Computed values

crystal; symmetry; theory; remark; result
CaTaAsO6; P-31c; r²SCAN; -; "shortest As–O distance 1.84 angstrom; shortest Ta–O distance 1.99 angstrom; shortest Ca–O distance 2.40 angstrom"
HfTa2Co9; R-3m; r²SCAN; -; "magnetization 1.01 T; spin polarisation at the Fermi level -36 %"
Pt6AgSn; P4/mmm; r²SCAN; -; "reflectivity (450 nm) 59 %; reflectivity (550 nm) 64 %; reflectivity (633 nm) 65 %; reflectivity (650 nm) 66 %"
Ca2Au3ZnSn4; P-4m2; r²SCAN; -; "Au 5d orbital occupancy per atom 9.7; gold 5d band centre (filled states only, Fermi level at zero) -5.10 eV; Zn 3d orbital occupancy per atom 10; zinc 3d band centre (filled states only, Fermi level at zero) -7.59 eV; Sn 5s orbital occupancy per atom 1.6; tin 5s band centre (filled states only, Fermi level at zero) -7.56 eV"
Sr2MgRhO5; Cmc2_1; r²SCAN; -; "mean net atomic charge of Sr from Bader analysis 1.57 e; mean net atomic charge of Mg from Bader analysis 1.73 e; mean net atomic charge of Rh from Bader analysis 1.49 e; mean net atomic charge of O from Bader analysis -1.27 e"
Ba6IrPtAu2; R3; r²SCAN; metallic, and in good metals electrons carry most of the heat; "B/G ratio 2.76; compressional wave velocity 2.45 km/s; transverse wave speed c_T 1.21 km/s; mean acoustic wave velocity 1.36 km/s; T_D 117 K; theoretical minimum κ_L 0.23 W/m-K"
Rh4Zn2AlSn; P4/mmm; r²SCAN; -; "Rh 4d orbital occupancy per atom 8.6; rhodium 4d band centre (filled states only, Fermi level at zero) -2.73 eV; Zn 3d orbital occupancy per atom 10; zinc 3d band centre (filled states only, Fermi level at zero) -7.43 eV; Al 3p orbital occupancy per atom 2.3; aluminum 3p band centre (filled states only, Fermi level at zero) -4.09 eV"
Sr2CaSiO; P4/mmm; r²SCAN; -; computed band-gap energy 0.00 eV
CNS2F5; P-1; HSE06; -; "computed minimum vertical gap between the valence and conduction bands 4.52 eV; computed band gap with SOC 4.45 eV"
YMg2Sn2; P4/mmm; r²SCAN; -; electronic density of states at the Fermi level N(E_F) 0.35 per eV per atom
MoFeSb; F-43m; r²SCAN; -; N(E_F) including spin-orbit coupling 0.75 per eV per atom
YMg2SnN; P4/mmm; r²SCAN; -; bulk modulus B_0 89 GPa
Co2NiPdAl4; R-3m; r²SCAN; -; "L* (CIELAB colour) 70; a* (CIELAB colour) 0.00; CIE b* 0.00; CIE 1976 a,b chroma 1"
AcCrTeO6; P312; r2SCAN+U; -; "Te 5s orbital occupancy per atom 0.7; mean energy of the filled tellurium 5s states measured from the valence band edge -9.68 eV; Te 5p orbital occupancy per atom 1.2; mean energy of the filled tellurium 5p states measured from the valence band edge -5.98 eV; O 2p orbital occupancy per atom 4.9; mean energy of the filled oxygen 2p states measured from the valence band edge -3.08 eV"
LaYAu2Si2; P-3m1; r²SCAN; -; "V_zz(La) -1.60 ×10²¹ V/m²; La quadrupolar asymmetry parameter η_Q 0.00; magnitude of the La quadrupole coupling constant 7.99 MHz; highest NQR transition frequency for La 1.71 MHz; V_zz(Y) -0.74 ×10²¹ V/m²; Y quadrupolar asymmetry parameter η_Q 0.00"
Ti6Zn5Sn; Cmmm; r²SCAN; -; "Zn–Zn nearest-neighbor distance 2.70 angstrom; shortest Ti–Zn distance 2.75 angstrom; shortest Zn–Sn distance 2.88 angstrom"
CuTiS2; R3m; r²SCAN; -; "Cu 3d orbital occupancy per atom 9.7; copper 3d band centre (filled states only, Fermi level at zero) -2.82 eV; Ti 3d orbital occupancy per atom 2.8; titanium 3d band centre (filled states only, Fermi level at zero) -2.81 eV; S 3p orbital occupancy per atom 4.7; sulfur 3p band centre (filled states only, Fermi level at zero) -4.55 eV"
Pd5Te; C2/m; r²SCAN; -; "C44 50.7 GPa; C55 50.1 GPa; C66 12.3 GPa; C15 23.0 GPa; C25 11.8 GPa; C35 -43.8 GPa"
Sr2Rh2Al; C2/c; r²SCAN; -; "mean net atomic charge of Sr from Bader analysis 1.26 e; mean net atomic charge of Rh from Bader analysis -1.92 e; mean net atomic charge of Al from Bader analysis 1.32 e"
HgMn(SCN)4; I-4; r²SCAN; -; bulk modulus B_0 9 GPa
NaAgP2O6; C2/c; r²SCAN; -; "V_zz(P) -8.40 ×10²¹ V/m²; P quadrupolar asymmetry parameter η_Q 0.50"
CaLa2Ir9; R-3m; r²SCAN; -; mean interband ε″ (800–2500 nm) 52
KLuP2S6; P-1; r²SCAN; -; ΔE(VB1–VB2) 0.11 eV
YSc2Se4; P2/m; r²SCAN; -; "imaginary part of the interband dielectric function at 3 eV 6.3; imaginary part of the interband dielectric function at 5 eV 9.0"
NiCoTe4; P2/m; r2SCAN+rVV10; -; C46 -9.0 GPa
Pt9AuAl2; P4/mmm; r²SCAN; -; "optical absorption per unit volume of a small spherical particle in water between 400 and 700 nm 14 μm²/μm³; optical absorption per unit volume of a small spherical particle in water between 700 and 1350 nm 4.2 μm²/μm³"
NaCoNiAs2; I-4m2; r²SCAN; -; "shortest Co–As distance 2.33 angstrom; shortest Ni–As distance 2.33 angstrom; shortest Na–As distance 3.11 angstrom"
Y3NiPd; C2/m; r²SCAN; -; "optical absorption per unit volume of a small spherical particle in water between 400 and 700 nm 21 μm²/μm³; optical absorption per unit volume of a small spherical particle in water between 700 and 1350 nm 5.8 μm²/μm³"
K3NpTi2Te6; C2/m; r2SCAN+rVV10; -; "a-axis hole mass m_h,a 0.76 m₀; m_h* (∥ b) 1.1 m₀; out-of-plane hole effective mass (⊥ ab) 11 m₀"
V4C3; Cmmm; r²SCAN; -; "V 3d partial density of states at the Fermi level per eV per V atom 0.97; C 2p partial density of states at the Fermi level per eV per C atom 0.095"
Na2CaPuF8; I-4m2; HSE06; -; computed minimum vertical gap between the valence and conduction bands 3.94 eV
C17H14O3S2; P-1; r2SCAN+SOC; -; "magnitude of the valence-band spin splitting 0.00 meV; spin-splitting parameter α of the valence band 0.00 eV Å; spin-orbit-induced spin splitting in the conduction band 0.00 meV; coefficient α of the linear-in-k spin splitting in the conduction band 0.00 eV Å"